Sn2GeSi3N8 (space group Cc) was studied in r²SCAN+D3(BJ) (remark: doubtful), where its orientationally averaged effective hole mass (harmonic average) equals 1.504 m_e.

Within r2SCAN, Sc3GaAl2P6 (space group C222) (remark: doubtful: the gap is so narrow that the bands may be inverted) is found to have an orientationally averaged effective hole mass (harmonic average) of 0.573 m_e.

Zn12Sb5As3O24 (space group P1) was studied in r2SCAN, where its orientationally averaged effective hole mass (harmonic average) equals 2.865 m_e, its G_Hill equals 17.26 GPa, its Hill-averaged Young's modulus equals 43.66 GPa, its largest normal-mode wavenumber at the simulation cell's Brillouin-zone center equals 773.3 cm⁻¹, its enthalpy of mixing ΔH_mix from the P21/c end members Zn3As2O6 and Zn3Sb2O6 equals 1.006 meV atom⁻¹ and its polycrystalline Poisson's ratio ν (Hill average) equals 0.265.

Within r²SCAN+D3(BJ), ReSeTe (space group P-1) is found to have an orientationally averaged effective hole mass (harmonic average) of 0.591 m_e.

Within r2SCAN, ordered Sn0.5Ge0.5Te2 (space group I-4) (remark: doubtful: it relaxed to a cell whose proportions differ from the given one's by over 8%) is found to have an orientationally averaged effective hole mass (harmonic average) of 0.355 m_e.

Within r2SCAN, CuAgZnSiS4 (space group Pc) is found to have an orientationally averaged effective hole mass (harmonic average) of 0.835 m_e and an enthalpy of mixing ΔH_mix from the Pmn21 end members Cu2ZnSiS4 and Ag2ZnSiS4 of 8.629 meV atom⁻¹.

Mg2Sn2GeO8 (space group C2) was studied in HSE12s (remark: doubtful), where its orientationally averaged effective hole mass (harmonic average) equals 2.668 m_e.

Sn2SiGeS4Se4 (space group P-1) was studied in r²SCAN+D3(BJ), where its orientationally averaged effective hole mass (harmonic average) equals 0.455 m_e and its enthalpy of mixing ΔH_mix from the C2/m end members SnGeS2Se2 and SnSiS2Se2 equals -1.524 meV atom⁻¹.

Within revTPSS, FrCrSe2 (space group R3m) (remark: doubtful) is found to have an orientationally averaged effective hole mass (harmonic average) of 0.625 m_e.

An atomically thin sheet of TiSnPtS6 (space group R3) (1L) was studied in r²SCAN+D3(BJ), where its orientationally averaged effective hole mass (harmonic average) equals 0.512 m_e.

Within PBEsol, Hf2Pt2AlSb (space group I-42d) is found to have an orientationally averaged effective hole mass (harmonic average) of 0.594 m_e.

Cs2OsO2Cl4 (space group I4/mmm) was studied in r2SCAN, where its orientationally averaged effective hole mass (harmonic average) equals 2.765 m_e.